| crystal | symmetry | theory | mean hole mass [mₑ] |
|---|---|---|---|
| monoclinic CaFeAgAs2 | P2_1/c, #14 | r2SCAN, averaged at 300 K | 0.47 |
| monoclinic Li4FeSb2 | Cm, #8 | r2SCAN, averaged at 300 K | 0.61 |